First-principles data

According to rev-vdW-DF2, the reaction Al(CH3)3F* → Al(CH3)3* + F* on Ru(0001) (remark: this method missed its lab check; a bond is so stretched that an adsorbate may be little more than its pieces; a pose with a barely broken bond is lower; only an estimate, as no saddle converged; the top lies below the separated reactants or products) has a transition-state energy relative to the adsorbed reactant of 1.23 eV.
At the rev-vdW-DF2 level, CHC(O)O* dissociation to CC(O)O* + H* at the (110) surface of molybdenum (remark: this method missed its lab check) shows a transition-state energy relative to the adsorbed reactant of 0.76 eV.